We ran DFT-r2SCAN on Y8As4PSe3 (R-3m) and found that its density of states N(E) averaged over approximately EF ± 0.4 eV is 0.285 states/eV per atom.
When a Pd-on-Ir substitution (Pd_Ir) (site 2 of 3) in NiIr2Sc3 (P-3m1) (1 out of 12) is calculated with r2SCAN+rVV10, the density of states N(E) averaged over approximately EF ± 0.4 eV is 0.483 states/eV per atom.
When a neutral Al monovacancy (V_Al) (next to 6 Al, 2 Co and 6 Ru) in Al2CoRu (Pmm2) (supercell of 24 atoms) is calculated with DFT (LDA), the density of states N(E) averaged over approximately EF ± 0.4 eV is 0.828 states/eV per atom.
We ran DFT-r2SCAN on a Re-on-Ti substitution (Re_Ti) in Co7Ti4Ge6 (Im-3m) (1 out of 8) and found that its density of states N(E) averaged over approximately EF ± 0.4 eV is 0.754 states/eV per atom.
We ran AM05 on SnZnMg (Cmc21) (remark: doubtful) and found that its density of states N(E) averaged over approximately EF ± 0.4 eV is 0.245 states/eV per atom.
We ran DFT-r2SCAN on a neutral Sb vacancy (site 1 of 3) in Sr2PtNi3Sb4 (P-4m2) (30-atom cell) and found that its density of states N(E) averaged over approximately EF ± 0.4 eV is 0.565 states/eV per atom.
When neutral antisite Mg on the In sublattice (Mg_In) (site 1 of 2) in In3Rh4Mg (I4/mmm) (supercell of 32 atoms) is calculated with DFT-PBEsol, the density of states N(E) averaged over approximately EF ± 0.4 eV is 0.271 states/eV per atom.
We ran DFT-HSE06 on Al8Fe4La (C2/m) and found that its density of states N(E) averaged over approximately EF ± 0.4 eV is 0.298 states/eV per atom, its DOS spin polarization near EF is -24.80 % and its maximum atom-resolved spin moment is 2.849 μB.
When W13TaTi4 (Cm) (middle dopant pair) is calculated with DFT-PBEsol, the density of states N(E) averaged over approximately EF ± 0.4 eV is 0.766 states/eV per atom.
When SnY5Te4 (I4/m) is calculated with WC, the density of states N(E) averaged over approximately EF ± 0.4 eV is 0.480 states/eV per atom.
We ran mBEEF on S substituting for Te in Sc6CuTe2 (P-62m) (1 in 6) and found that its density of states N(E) averaged over approximately EF ± 0.4 eV is 0.996 states/eV per atom.
When CuWTi2 (P4/mmm) is calculated with DFT-HSE06, the density of states N(E) averaged over approximately EF ± 0.4 eV is 0.762 states/eV per atom.